DFT results

amorphous In-Zn mixed oxide with a molar In-to-Zn ratio of 1:2, nearest metal to an H on metal at an O vacancy holding two H (charge +2) by HSE06 ΔSCF on r2SCAN geometries (remark: not checked against measurements; a learned potential made the glass) -> site-to-site variation (1σ) in the Zn 2p core-level shift across the 6 sites where the atom in question is Zn 0.13 eV
underdense amorphous InGaZnO4 of density 4.75 g/cm³, metal atom (of those within 4 Å) whose 1s level changes most at interstitial H (charge +1) by r2SCAN ΔSCF (remark: not checked against measurements; a learned potential made the glass; some sites aren't minima in HSE06; some sites include a lasting rearrangement of the glass) -> site-to-site variation (1σ) in the Zn 2p core-level shift across the 12 sites where the atom in question is Zn 0.31 eV